According to PBEsol ΔSCF on r2SCAN+rVV10 geometries, a surface Ga atom (bonded to 5 O; 1.6 Å below the adsorbate-free surface's top heavy atom) beside reacted SiH(NMe2)3 (split into C4H12N2Si (on Ga and O), H (on Ga) and C2H6N (on Ga)) on clean β-Ga₂O₃(010) slab (coverage 0.73 per nm²) (remark: its lab check passed, but had no case like this; the surface is metastable, as it has a lower form; its calibration, in a metal, may not carry over; other products may be lower) has a core-level Ga 2p3/2 binding energy (from the vacuum level of the adsorbate-free surface, calibrated to one measured line) of 1122.86 eV. According to PBEsol ΔSCF on r2SCAN+rVV10 geometries, a Ga atom (in C2H6GaO3; bonded to O and C, and to 2 O of the surface) of the adsorbed product of the step O-GaMe2* + O3 → O-GaMe(OOOMe)* (earlier: GaMe3 binds at O-H and loses Me as CH4) on α-cristobalite SiO2(101) with 4.9 single silanols per nm² (coverage 0.61 per nm²) (remark: its lab check passed, but had no case like this; its calibration, in a metal, may not carry over; the product may have lower forms) has a core-level Ga 2p3/2 binding energy (from the vacuum level of the adsorbate-free surface, calibrated to one measured line) of 1123.31 eV. At the PBEsol ΔSCF on r2SCAN+rVV10 geometries level, a surface Ga atom (bonded to 3 N, and to F of the adsorbate; 0.1 Å above the adsorbate-free surface's top heavy atom; one of 2 alike) beside reacted SF6 (split into F3S (on N), F (on N) and 2 × F (on Ga)) on pristine GaN(101̄0) (coverage 1.01 per nm²) (remark: its lab check passed, but had no case like this; its calibration, in a metal, may not carry over; other products may be lower) shows a core-level Ga 2p3/2 binding energy (from the vacuum level of the adsorbate-free surface, calibrated to one measured line) of 1121.88 eV. At the PBEsol ΔSCF on r2SCAN+rVV10 geometries level, a surface Ga atom (bonded to 3 O, and to N of the adsorbate; 1.3 Å below the adsorbate-free surface's top heavy atom) beside the adsorbed product of the step O-Sn(iPr)(NMe2)2* + H2O → O-Sn(iPr)(NMe2)(OH)* + HNMe2 (earlier: Sn(iPr)(NMe2)3 binds at O-H and loses NMe2 as HNMe2) on amorphous InGaZnO₄ surface at a coverage of 6.9 OH per nm² (coverage 0.86 per nm²) (remark: its lab check passed, but had no case like this; one small patch, and a learned potential made the glass; the surface is metastable, as it has a lower form; its calibration, in a metal, may not carry over; the product may have lower forms) shows a core-level Ga 2p3/2 binding energy (from the vacuum level of the adsorbate-free surface, calibrated to one measured line) of 1121.91 eV. At the r2SCAN ΔSCF on r2SCAN+rVV10 geometries level, a surface Ga atom (bonded to 3 As, and to C of the adsorbate; 0.3 Å below the adsorbate-free surface's top heavy atom) beside intact adsorbed MgCp2 on bare GaAs(110) (coverage 0.74 per nm²) (remark: its lab check passed, but had no case like this; partly dissociated, with a bond stretched by over 18%; its calibration, in a metal, may not carry over) shows a core-level Ga 2p3/2 binding energy (from the vacuum level of the adsorbate-free surface, calibrated to one measured line) of 1121.75 eV. According to r2SCAN ΔSCF on r2SCAN+rVV10 geometries, a Ga atom (in C4H10Ga; bonded to 2 C, and to 2 O of the surface) of the adsorbed product of the step O-H* + GaEt3 → O-GaEt2* + C2H6 on hydroxylated (111)-oriented slab of bixbyite In₂O₃ with 3.4 bridged OH groups per nm² (coverage 0.56 per nm²) (remark: its lab check passed, but had no case like this; its calibration, in a metal, may not carry over; the product may have lower forms) has a core-level Ga 2p3/2 binding energy (from the vacuum level of the adsorbate-free surface, calibrated to one measured line) of 1120.91 eV. According to r2SCAN ΔSCF on r2SCAN+rVV10 geometries, a Ga atom (bonded to 3 C, and to 3 Co of the surface) of intact adsorbed GaEt3 on pristine cobalt (0001) substrate (coverage 1.19 per nm²) (remark: its lab check passed, but had no case like this; its calibration, in a metal, may not carry over; at best metastable, as a reacted form is lower) has a core-level Ga 2p3/2 binding energy (from the Fermi level, calibrated to one measured line) of 1115.63 eV.